* wurtzite LiF [P63mc]: GGA-PBEsol static relative permittivity 4.4 [experimental value: LiF (cubic): static permittivity = 8.9 (at 16.5 GHz)]
* Al3 As2 Sb1 [I-4m2], (001) plane strained biaxially by +2%: GGA-PBE (remark: doubtful) static relative permittivity 12.9
* In1 O3 Sc1 [P63/mmc]: GGA-PBE static relative permittivity 16.8
* low kalsilite (KAlSiO4), (0001) plane strained biaxially by -2%: GGA-PBEsol static relative permittivity 6.0